First-principles data

monoclinic HfO2 [P21/c], Mg on Hf's site next to a vacancy of O, charge +1, spin 1/2, on the O site with 3 Hf at a mean 2.08 Å, about C1 symmetry, nucleus: Hf with 7 O at 2.08 to 2.29 Å, 3.88 Å from the atom with the most spin by PBEsol on HSE06 geometries (remark: this charge is never the stable one; the isotropic part lacks core polarization) => ¹⁷⁷Hf Fermi contact hyperfine interaction -3.70 MHz, ¹⁷⁷Hf anisotropic hyperfine parameter b (A∥ = a + 2b) -0.12 MHz